DFT results

r2SCAN+rVV10 run on hexagonal Zn(NO2)F3 in P63/m finished: theoretical band gap = 3.00 eV
strained cells' levels (r2SCAN, without spin-orbit coupling) run on tetragonal AgCuHgSiTe4 in I-4, temperature: 600, bands: hse06, carriers: holes, doping: 19 finished: holes' deformation potential = 2.6 eV
r2SCAN+U run on CuGeO3 in Pnma finished: density = 5.43 g/cm³, energy above competing phases = 111 meV/atom; vs experiment: CuGeO3 (Pmma): density 5.1 g/cm³ (300 K)
DFT (r2SCAN) run on (01-11) trigonal YInN2 surface in P3m1 (remark: may be polar) finished: surface energy = 1.39 J/m²
r2SCAN+rVV10 run on scheelite-type YVO4 in I41/a finished: magnetic moment = 0.00 μB per atom
the Boltzmann equation for a metal (on r2SCAN's electron-phonon coupling, with PBEsol's spin-orbit correction) run on rhombohedral Sc2SbTe in R-3m, spin-orbit: if heavy finished: phonon-limited resistivity at 300 K in r2SCAN, with any correction for spin-orbit coupling = 24.60 μΩ cm, phonon-limited resistivity at 300 K along the best direction in r2SCAN, with any correction for spin-orbit coupling = 23.43 μΩ cm, ratio of the highest to the lowest resistivity by direction in r2SCAN, with any correction for spin-orbit coupling = 1.17, mean free path of electrons at 300 K in r2SCAN, with any correction for spin-orbit coupling = 7.1 nm, Drude lifetime of the electrons at 300 K = 12.1 fs, resistivity at 300 K of a square wire 8 nm wide in r2SCAN, with any correction for spin-orbit coupling = 45.0 μΩ cm
r2SCAN+rVV10 run on CsPb2F6 in Fm-3m finished: magnetic moment = 0.00 μB per atom
r2SCAN+rVV10 run on monoclinic ordered CdSb0.75As0.25 in P21 finished: formation energy = -0.09 eV per atom
DFT-PBEsol run on tetragonal RuZn5 in I4/m finished: bulk modulus = 125 GPa
DFT (r2SCAN) run on orthorhombic Hf5TaMo4Re2 in Amm2 finished: volume = 18.4 Å³ per atom
DFT (r2SCAN) run on Ca4N2F in P4/mmm finished: density = 2.81 g/cm³, energy above competing phases = 191 meV/atom, cohesive energy = 4.17 eV/atom, states at Fermi level = 0.10 per eV per atom
r2SCAN+U run on orthorhombic CsCuO2 in Cmcm finished: bulk modulus = 35 GPa